[HSE06 hybrid DFT] NaBaSnSbO6 in F-43m: volume = 13.0 Å³ per atom
[r2SCAN meta-GGA] In2Pt2Ni4N in P4/mmm, tetragonal, V(N) (q = 0), N-rich: formation energy = 0.39 eV